First-principles data

We ran PBEsol on ZrVC$_2$ [No. 160] and found that its density of electronic states g(E) within roughly 0.2 eV on either side of the Fermi level is 0.608 states/eV per atom, its average Fermi velocity is 2.642 10⁵ m/s, its shear modulus (VRH average) is 47.78 GPa, its E$_{Hill}$ is 131.6 GPa, its C$_{11}$ is 258.3 GPa and its C$_{12}$ is 144.6 GPa.
When Sb$_2$AlNAs$_2$ [No. 119] (on the lattice of In2AlNAs2) is calculated with PBEsol, the density of electronic states g(E) within roughly 0.2 eV on either side of the Fermi level is 0.346 states/eV per atom.
When CuZn [Fd-3m] is calculated with PBEsol, the density of electronic states g(E) within roughly 0.2 eV on either side of the Fermi level is 0.247 states/eV per atom, the average Fermi velocity is 13.03 10⁵ m/s, the C$_{11}$ is 133.4 GPa, the C$_{12}$ is 133.8 GPa and the C$_{44}$ is 98.02 GPa.
When D022 TiAl$_3$ is calculated with PBE, the density of electronic states g(E) within roughly 0.2 eV on either side of the Fermi level is 0.446 states/eV per atom and the average Fermi velocity is 4.600 10⁵ m/s.
When MoGe [P-6m2] is calculated with r2SCAN, the density of electronic states g(E) within roughly 0.2 eV on either side of the Fermi level is 0.358 states/eV per atom, the average Fermi velocity is 4.338 10⁵ m/s, the ħω_p (directional average) is 3.541 eV, the ħω_p,ab is 3.120 eV, the Drude ħω_p (c-axis component) is 4.259 eV and the ⟨ρλ⟩ (orientational average) is 19.31 10⁻¹⁶ Ω m².
We ran PBE on TiMoGe2 [P4mm] and found that its density of electronic states g(E) within roughly 0.2 eV on either side of the Fermi level is 0.503 states/eV per atom and its average Fermi velocity is 4.898 10⁵ m/s.
When B$_3$AlP$_4$ [No. 156] is calculated with PBEsol, the density of electronic states g(E) within roughly 0.2 eV on either side of the Fermi level is 0.138 states/eV per atom, the shear modulus (VRH average) is 89.04 GPa, the E$_{Hill}$ is 216.4 GPa, the C$_{11}$ is 231.3 GPa, the C$_{12}$ is 53.62 GPa and the C$_{13}$ is 56.61 GPa.
We ran PBE on CaScSiH [No. 187] and found that its density of electronic states g(E) within roughly 0.2 eV on either side of the Fermi level is 0.126 states/eV per atom.
When 4H-Ag [P63/mmc] (at 7.5 GPa) is calculated with LDA, the density of electronic states g(E) within roughly 0.2 eV on either side of the Fermi level is 0.260 states/eV per atom and the average Fermi velocity is 13.87 10⁵ m/s.
When GaSbBP$_3$ [No. 156] (on the lattice of GaAlBP3) is calculated with LAK, the density of electronic states g(E) within roughly 0.2 eV on either side of the Fermi level is 0.428 states/eV per atom.
We ran LDA on SbIn [Pm-3m] (on the lattice of RhIn) (remark: doubtful) and found that its density of electronic states g(E) within roughly 0.2 eV on either side of the Fermi level is 0.370 states/eV per atom.
We ran PBEsol on ZrTe [P-6m2] (-2.4% uniaxial strain along [0001]) and found that its density of electronic states g(E) within roughly 0.2 eV on either side of the Fermi level is 0.166 states/eV per atom, its average Fermi velocity is 3.015 10⁵ m/s, its energy relative to the unstrained structure is 5.448 meV/atom and its uniaxial stress σ (positive in tension) is -3.079 GPa.